{"compound": "Rh(chd)* + O* → Rh* + cyclo[CH(O)CHCH₂CH₂CHCH]* on Rh(100)", "system": "chd: 1,3-cyclohexadiene", "method": "RPBE//rev-vdW-DF2", "remark": "the saddle is only one stage's, and another may be higher; a lower path, on which other bonds change too, may exist; the barrier may be too low, as DFT didn't follow the whole path; the barrier may be far too high, as the path may not begin at the reactant's lowest pose; DFT didn't follow the whole path", "Ea relative to separately adsorbed reactants [eV]": 1.37}